First-principles data

- •N≡Al2Ga dangling bond with an added F, near the interface of Si3N4 on polar-face Al0.25Ga0.75N, interface 2 (Si3N4 on N-polar Al0.25Ga0.75N(000-1)), 1.0 Å into the Al0.25Ga0.75N: HSE (remark: one site in one model; a lower structure may be missing; the passivant doesn't stay bonded at the defect; the defect moves or rebonds away from this site; its depth differs with its charge; this method missed its lab check) E(-1/-2) − EV, with EV of Al0.25Ga0.75N 2.04 eV
- Al at the Si site near the SiO2-on-Al0.25Ga0.75N polar-face interfaces, 5.7 Å deep in a-SiO2 on N-face Al0.25Ga0.75N (000-1), interface 2, 4 O neighbours: HSE (remark: one site in one model; this method missed its lab check) E(0/-1) − EV, with EV of Al0.25Ga0.75N 0.68 eV, (0/-1) charge transition level below the CBM of Al0.25Ga0.75N 3.04 eV, thermodynamic transition level ε(0/-1) relative to the valence band maximum of amorphous SiO2 1.51 eV, trap depth below the conduction band of amorphous SiO2, 0/-1 transition 5.96 eV